We ran r²SCAN on K at the Σ7 (321)[-111] symmetric tilt grain boundary in fcc Au (one solute atom per 0.95 nm²) (remark: not checked against measurements) and found that its segregation energy to the free surface, referenced to a substitutional solute in bulk Au, without solute migration to another surface site after cleavage (negative favours segregation) is -2.43 eV.